Computed values

With HSE, we obtain for PtAu5 in P-62m (-3% uniaxial strain along [1-100]) an electronic density of states near the Fermi level (within about 0.2 eV) of 0.249 states/eV per atom. With HSE, we obtain for Pb<sub>2</sub>S<sub>3</sub> in P2<sub>1</sub>/c (P = 0.5 GPa) a calculated energy gap of 0.45 eV. With B3PW91, we obtain for ZrNAt in Pmmn a calculated energy gap of 1.97 eV. With HSE, we obtain for ordered SnCdS<sub>1.5</sub>Se<sub>0.5</sub> in P4/mmm (remark: doubtful: it includes the strain energy of another functional's geometry) a ΔH<sub>f</sub> of -0.43 eV/atom. With r²SCAN, we obtain for Zr<sub>2</sub>Ti<sub>2</sub>Fe<sub>2</sub>As<sub>3</sub> in P1 a V/N of 15.4 Å3/atom. With MACE-MPA-0 (machine-learned potential), we obtain for Ba<sub>2</sub>TlNbO<sub>6</sub> in R-3 a total energy with respect to the I4/m structure of -0.17 meV per atom. With r²SCAN+D3(BJ), we obtain for C<sub>12</sub>H<sub>16</sub>Cl<sub>2</sub>CuN<sub>4</sub>O<sub>8</sub> in P-1 (remark: without LO-TO splitting) a top zone-centre optical mode of 3502 cm-1. With GGA-PBEsol, we obtain for MgNa<sub>2</sub>SnS<sub>4</sub> in I-4 (lattice fixed to that of MgNa<sub>2</sub>SnSe<sub>4</sub>) a calculated minimum direct band gap of 2.080 eV.